Task: estimate the PBEsol result for BaSr2As2 (space group #164).
Answer: isotropically averaged refractive index n(λ → ∞) 2.775